Calculated properties

At the LDA level, ordered Ag₃CrO₄Br₀.₅Cl₀.₅ (space group P4mm) shows a highest zone-center phonon frequency of the computed cell of 868.1 1/cm.